{"compound": "tetragonal Cu₂NiAsS₄", "space_group": "I-42m", "system": "(100) surface plane, 10.4 Å thick film", "method": "r2SCAN", "WF [eV]": 5.25}